First-principles data

* Mg and Zr co-doped wurtzite GaN (16.7% and 16.7% of cation sites, respectively), film orientation (0001), biaxial strain 0%, one Ga32Mg8Zr8N48 SQS, switching path: uniform, via layered hexagonal: PBEsol (remark: not checked against measurements) transition-state energy for polarization switching, relative to the initial polar state 314.3 meV per formula unit, energy offset of the reversed-polarization state from the starting state, without dopant migration -1.2 meV per formula unit, half the switched polarization along c 118.8 μC cm⁻²
* amorphous W2C with one added Zr atom, starting positions at the largest voids, after relaxation, mean over sites: RPBE on r2SCAN geometries (remark: not checked against measurements; a learned potential made the glass; an estimate, as the glass settled further at some sites) incorporation energy with respect to bulk Zr -0.19 eV
* single Sn atom adsorbed on Si(111) with a monolayer of Cl (one atop each top-layer Si atom): r2SCAN+rVV10 (remark: this method missed its lab check on metal adatoms; the adatom is metastable, as it's lower once it enters or rearranges the surface) E_ads (vs. isolated atom, negative = bound) -0.883 eV
* amorphous In-Ga oxide (In:Ga = 1:1), O atom (neighbours In at 2.04 Å (which has 5 O), In at 2.06 Å (6 O), In at 2.10 Å (5 O); 2.69 Å from the defect) at an O vacancy (charge 0; the missing O was bonded to 3 In and 1 Ga; nearest metals In at 1.7 Å, Ga at 1.8 Å, In at 2.2 Å, In at 2.6 Å and Ga at 3.0 Å): r2SCAN with half a core hole (remark: such values missed their lab check; a learned potential made the glass) O K-edge XAS onset shift vs. the same atom in the defect-free structure -0.39 eV, centre-of-gravity shift of the O K-edge absorption spectrum with respect to the same atom in the defect-free cell 0.06 eV
* O on N's site with added H near the interface of Al2SiO5 on GaN(0001), depth 4.1 Å in the GaN, Ga-polar (0001) face against Al2SiO5, interface 1: HISS (remark: one site in one model; its depth differs with its charge; not checked against measurements) binding energy with respect to free atomic hydrogen (positive if favorable) for a Fermi level at the GaN valence band edge 3.69 eV, H binding energy relative to the gas-phase atom (positive when bound, E_F midway between the VBM and CBM of GaN) 1.67 eV
* m-HfO2(001) on a-SiO2, Hf atom (bonded to 6 O at 2.04 to 2.37 Å; 2.1 Å from the defect's centre; 1.5 Å into the monoclinic HfO2 from the interface) at an O vacancy (charge -2; 3.4 Å into the monoclinic HfO2 from the interface) in a stack: r2SCAN ΔSCF on HSE06 geometries (remark: atoms' shifts narrowly missed their lab check; one small model of the interface; the frozen core made Hf's shifts 21% too large in test molecules) XPS binding-energy shift of Hf 4f from the same atom's defect-free value -1.96 eV
* beta-gallia, N substituting for O complexed with S substituting for O, energetically preferred configuration in each charge state: HSE06 (remark: its two charges lie on unlike sites or axes; not checked against measurements) thermodynamic transition level ε(+1/-1) relative to the valence band maximum at a hydrostatic volumetric strain of -1.5% 2.965 eV, thermodynamic transition level ε(+1/-1) relative to the valence band maximum at a hydrostatic volumetric strain of +1.5% 2.936 eV, defect level E(+1/-1) − E_v, (001) biaxial strain of -2% 2.803 eV, defect level E(+1/-1) − E_v, (001) biaxial strain of +2% 3.019 eV, thermodynamic transition level ε(+1/-1) relative to the valence band maximum, uniaxial stress along [100] giving -1% strain 2.907 eV, thermodynamic transition level ε(+1/-1) relative to the valence band maximum, uniaxial stress along [100] giving +1% strain 2.987 eV
* alpha-quartz germanium oxide (P3121, trigonal), P substituting for Ge complexed with Y substituting for Ge, charge +1, spin 1/2, about C1 symmetry, nucleus: Ge with 4 O at 1.71 to 1.77 Å, 4.04 Å from the atom with the most spin: HSE06 (remark: a lower, rearranged state exists) nuclear quadrupole coupling constant C_Q of ⁷³Ge 29.9 MHz, electric field gradient asymmetry parameter 0.61, Voronoi spin population of the atom 0.000 electrons, d-orbital spin population in the atom's PAW sphere 0.001 electrons